IrLiH8 (I-4) / r²SCAN+D4 / net moment: 0.0 μB/atom